Computed values

compound & space group & observed & method & formation energy [eV/atom] \\
\hline
rhombohedral ZnWF6 & R-3, #148 & - & r²SCAN & -2.58 \\
orthorhombic Fe5Al3Ge2 & Cmcm, #63 & - & r²SCAN & -0.11 \\
orthorhombic TaCuGa & Cmcm, #63 & - & r²SCAN & -0.26 \\
β-ThSi2 & - & formation enthalpy -174.1 kJ/mol (hexagonal, 298 K) & r²SCAN & -0.63 \\
triclinic Ca11Cd(O2)6F12 & P1, #1 & - & r²SCAN & -3.06 \\
tetragonal Mg3CdSe4 & I-42m, #121 & - & r2SCAN+rVV10 & -1.27 \\
InGaAl2O6 & C2/c & - & r2SCAN+rVV10 & -2.58 \\
kesterite Cu2BeSnS4 & - & - & HSE & -0.63 \\